Q: What does DFT-r2SCAN give for tetragonal Zr3In2Al [P4/mmm]?
A: The bulk resistivity × MFP, c direction is 38.12 10⁻¹⁶ Ω m².

Q: What does DFT-PBEsol give for tetragonal LuNi2B2C [I4/mmm] (+1.5% [001] uniaxial strain)?
A: The bulk resistivity × MFP, c direction is 9.400 10⁻¹⁶ Ω m², the strain energy E_s is 1.849 meV/atom and the σ (uniaxial, tension positive) is 4.026 GPa.

Q: What does DFT-PBEsol give for La2Ni [I4/mcm]?
A: The bulk resistivity × MFP, c direction is 13.22 10⁻¹⁶ Ω m².

Q: What does DFT-r2SCAN give for tetragonal TiHf2Ga [P4/mmm] (using the TiNb2Ga cell parameters)?
A: The bulk resistivity × MFP, c direction is 11.82 10⁻¹⁶ Ω m².

Q: What does DFT-r2SCAN give for tetragonal IrB [I41md]?
A: The bulk resistivity × MFP, c direction is 11.66 10⁻¹⁶ Ω m².

Task: estimate the DFT-r2SCAN result for ZrVSi [P4/nmm] (on the lattice of NbVSi).
Answer: bulk resistivity × MFP, c direction 22.54 10⁻¹⁶ Ω m²

Task: estimate the DFT-r2SCAN result for ZnScZr2 [P4mm] (remark: doubtful: two programs disagree under PBEsol).
Answer: bulk resistivity × MFP, c direction 42.66 10⁻¹⁶ Ω m²

Task: estimate the DFT-r2SCAN result for tetragonal YHfAs [P4/nmm].
Answer: bulk resistivity × MFP, c direction 40.15 10⁻¹⁶ Ω m²

Q: What does DFT-r2SCAN give for tetragonal TaVGe [I4/mmm]?
A: The bulk resistivity × MFP, c direction is 13.52 10⁻¹⁶ Ω m² and the total-energy difference E − E_P4/nmm is 10.15 meV/atom.

Q: What does DFT-r2SCAN give for tetragonal VAu3Cu2 [P4/mmm] (using the VPd3Cu2 cell parameters)?
A: The bulk resistivity × MFP, c direction is 13.70 10⁻¹⁶ Ω m².

Q: What does r2SCAN+D3(BJ)-ATM give for SrAg2GaGe [I4mm]?
A: The bulk resistivity × MFP, c direction is 10.26 10⁻¹⁶ Ω m².

Task: estimate the DFT-PBEsol result for tetragonal Ti2Ru3Al [P4/mmm].
Answer: bulk resistivity × MFP, c direction 9.321 10⁻¹⁶ Ω m²

Task: estimate the DFT-r2SCAN result for rhombohedral HfNbWC2 [R3m].
Answer: bulk resistivity × MFP, c direction 15.70 10⁻¹⁶ Ω m²

Q: What does DFT-r2SCAN give for trigonal CaSc2Te3 [P-3m1]?
A: The bulk resistivity × MFP, c direction is 156.3 10⁻¹⁶ Ω m².

Q: What does DFT-r2SCAN give for tetragonal Nb2Al [I4/mcm]?
A: The bulk resistivity × MFP, c direction is 10.32 10⁻¹⁶ Ω m².

Task: estimate the DFT-r2SCAN result for hexagonal YZrB4 [P6/mmm] (superlattice period 1 + 1).
Answer: bulk resistivity × MFP, c direction 15.52 10⁻¹⁶ Ω m²